[LAK on r2SCAN geometries] a-InGaZnO (In:Ga:Zn = 10:1:1), In atom (bonded to 5 O; 3.20 Å from the defect) at an O vacancy holding one H (charge +1; as H on metal; the missing O was bonded to 2 In and 1 Ga; nearest metals Ga at 2.0 Å, In at 2.4 Å, In at 2.7 Å, In at 3.1 Å and In at 3.3 Å) (remark: such values missed their lab check, which had only other elements; a learned potential made the glass): ¹¹⁵In C_Q = -283 MHz
[optB88-vdW//rev-vdW-DF2] CH3CH2I adsorbed on Ir(111) precovered with 1.9 hfac per nm², 1.61 nm² cell, hfac: hexafluoroacetylacetonate (remark: the same calculation in rev-vdW-DF2 missed its lab check on clean surfaces): ΔE_ads (negative for stable adsorption) = -1.36 eV
[a collision-limit estimate on PBE0-D3(BJ) with Lindemann falloff] gas-phase reaction CH3NNH → CH3NN + H (remark: not checked against measurements): common logarithm of an upper bound to k in s⁻¹ at 300 °C, N2 bath gas at 100 Pa = -9.0
[r2SCAN with HSE06 band edges] C in #227, Ce_{C}, in the growth that favours it most, with chemical potentials relative to the elements of -1.17 eV for Ce and 0.12 eV for C (remark: not converged with the cell's size; an unsure finite-size correction; not checked against measurements): defect formation energy ΔH_D,q (q = +2, E_F = E_V) = 16.46 eV
[RPBE-D3//r2SCAN+rVV10] Si(nPr)Cl3 adsorbed on hydroxylated α-Al2O3(0001), with 15.3 bridging OH per nm², coverage 0.73 per nm², intact (remark: not checked against measurements): binding energy to the surface (negative if bound) = -0.76 eV
[ωB97X-D3(BJ)] gaseous SnCl2(OMe)⁻, singlet, anion of: dichloro(methoxo)tin: energy of zero-point vibrations = 1.174 eV, lowest normal-mode frequency (harmonic) = 58 cm^-1, harmonic wavenumber of the highest-frequency mode = 3045 cm^-1
[rev-vdW-DF2] otherwise H-covered Si(001)-2×1, band of the symmetric Si-H stretch of SiH3 bonded to Ge (one mode per cell) at the reacting site after the step SiH3Cl(g) → SiH3* + Cl* (at the two atoms of one dimer (bare Ge and bare Ge)), 2.4 nm² cell (remark: the product may have lower forms): mean bond length ⟨r⟩ of the stretching bonds = 1.496 Å
[r2SCAN] Ti5Si3 in P63/mcm, Au migration by the vacancy mechanism, on Ti's site, paired with a vacancy of Ti: μ(Au) in the lowest-energy state = 0.0 μ_B, ΔV_rel (ground state) = -6.1 Å³, nearest gold-silicon separation in the lowest-energy state = 2.56 Å, nearest gold-titanium separation in the lowest-energy state = 3.02 Å